InSCl [R3m, No. 160]; rev-vdW-DF2; calculated Eg^dir: 2.16 eV
NbPdAu2 intermetallic [Pmmn, No. 59]; DFT (r2SCAN); volume per atom: 16.7 Å3/atom
K2Na6Ni3Ga4 intermetallic [P-3m1, No. 164]; r2SCAN+rVV10; net magnetic moment μ: 0.00 μB per atom
lead niobium selenide (PbNbSe2) [P63/mmc, No. 194]; DFT (PBEsol); resistivity of a square wire of width 8 nm at room temperature: 40.4 μΩ·cm
AgMgF5 [C2/c]; an independent-particle absorption spectrum (r2SCAN, shifted to HSE06's gap); birefringence at 589 nm: 0.538; n at 589 nm: 2.04; calculated blueshift of the optical absorption onset from the electronic band gap: 0.15 eV
calcium yttrium arsenide (CaYAs2) [R-3m, No. 166]; DFT (r2SCAN); volume per atom: 25.8 Å3/atom
rubidium fluoroborate (RbBF4) [F-43m, No. 216]; r2SCAN+rVV10 (remark: without LO-TO splitting); top zone-centre optical mode: 1069 cm-1
lead(II) titanate (PbTiO3) [R-3c, No. 167]; r2SCAN+rVV10; E_f: -2.58 eV atom⁻¹ [lab value: PbTiO3 (macedonite, P4mm): formation enthalpy = -1198.7 kJ/mol (298.15 K)]
thorium rhenium silicide (ThRe2Si2) [I4/mmm, No. 139]; DFT (r2SCAN); volume per atom: 17.8 Å3/atom
SiP2OF2 [P1, No. 1]; hybrid DFT (HSE06); calculated band gap: 1.54 eV
antifluorite dipotassium telluride; r2SCAN+rVV10; orientationally averaged coefficient of linear thermal expansion αL at room temperature from fully quasiharmonic r²SCAN calculations: 28.3 ppm/K; proportion of the positive part of the thermal expansion coefficient α at room temperature cancelled by phonons with Grüneisen parameter γ < 0, from the r2SCAN functional: 2 %; isentropic pressure derivative of temperature (∂T/∂p)_S at room temperature (vdW-corrected r2SCAN): 24.3 K/GPa
zirconium germanide (Zr2Ge) [I4/mcm, No. 140]; anisotropic Eliashberg theory in PBEsol; superconducting transition temperature from anisotropic Eliashberg theory: 0.0 K
strontium calcium molybdenum oxide (SrCa2MoO6) [R3, No. 146], nonmagnetic calculation; DFT (r2SCAN); volume per atom: 14.2 Å3/atom
hafnium vanadium antimonide (HfVSb) [I4/mmm, No. 139], wavelength: 480, thickness: 10; DFT (r2SCAN); lowest of the three principal plasma energies: 2.43 eV; 480 nm reflectivity: 48 %; plasmonic quality factor −ε1/ε2 at 480 nm: 0.00; L*: 75; a* (+ red, − green): -2; CIELAB yellow-blue coordinate b*: 6
BaHfAs2O6 [P-3m1]; DFT (PBEsol); E_f: -2.24 eV atom⁻¹
strontium rhodium arsenide (SrRh3As) [P4mm, No. 99]; anisotropic Eliashberg theory in PBEsol; superconducting transition temperature from anisotropic Eliashberg theory: 0.8 K